Calculated properties

With PBEsol, we obtain for Sc₄Ag₂CuAl (space group R-3m, rhombohedral) a frequency of the lowest Γ-point optical mode (negative values denote imaginary frequencies) of 62.61 cm-1.
Calculations on ZrNAt (space group Pmmn, orthorhombic) with vdW-DF2 yield a frequency of the lowest Γ-point optical mode (negative values denote imaginary frequencies) of 28.51 cm-1.
Calculations on La₃Si₂ (space group P4/mbm, tetragonal) (keeping the Pu₃Si₂ lattice) with PBEsol yield a frequency of the lowest Γ-point optical mode (negative values denote imaginary frequencies) of -81.59 cm-1.
With PET-OMat-S (machine-learned potential), we obtain for VFe₂Pt₂ (space group C2/m, monoclinic) a frequency of the lowest Γ-point optical mode (negative values denote imaginary frequencies) of 112.2 cm-1.
Calculations on PbZnSe2 (space group Pmmn) with LDA yield a frequency of the lowest Γ-point optical mode (negative values denote imaginary frequencies) of 13.36 cm-1.
Calculations on MgCuNiIn (space group F-43m, cubic) with PBEsol yield a frequency of the lowest Γ-point optical mode (negative values denote imaginary frequencies) of 117.5 cm-1.
With PET-OMAD-S (machine-learned potential), we obtain for LiZrCu₄ (space group F-43m, cubic) a frequency of the lowest Γ-point optical mode (negative values denote imaginary frequencies) of 107.7 cm-1.
With PET-OMat-S (machine-learned potential), we obtain for HgCdSeTe (space group R3m) a frequency of the lowest Γ-point optical mode (negative values denote imaginary frequencies) of 22.03 cm-1.
With PBEsol, we obtain for CmCl3 (space group P63/m) (+3.6% shear strain between [11-20] and [1-100]) a frequency of the lowest Γ-point optical mode (negative values denote imaginary frequencies) of 65.05 cm-1.
With r²SCAN+D3(BJ), we obtain for C3H20N4O10 (space group Fmm2) (at 3 GPa) a frequency of the lowest Γ-point optical mode (negative values denote imaginary frequencies) of 67.90 cm-1.
Calculations on Ba2IrNiO6 (space group Fm-3m) with CHGNet 0.3.0 (machine-learned potential) yield a frequency of the lowest Γ-point optical mode (negative values denote imaginary frequencies) of 10.84 cm-1.
Calculations on Ti₂HfIr₂CoAl₂ (space group P-4m2, tetragonal) with MACE-MPA-0 (machine-learned potential) yield a frequency of the lowest Γ-point optical mode (negative values denote imaginary frequencies) of 54.31 cm-1.
Calculations on Au₅Cu₃ (space group P4/mmm, tetragonal) with PBEsol yield a frequency of the lowest Γ-point optical mode (negative values denote imaginary frequencies) of 35.51 cm-1.
With SevenNet-0 (machine-learned potential), we obtain for CdIn2HfO6 (space group P-6m2) a frequency of the lowest Γ-point optical mode (negative values denote imaginary frequencies) of -133.5 cm-1.
With PBEsol, we obtain for ZrV2S (space group Cmcm) a frequency of the lowest Γ-point optical mode (negative values denote imaginary frequencies) of 147.9 cm-1.
Calculations on Pb₂SnSeTe₂ (space group Immm, orthorhombic) with PBEsol yield a frequency of the lowest Γ-point optical mode (negative values denote imaginary frequencies) of -70.19 cm-1.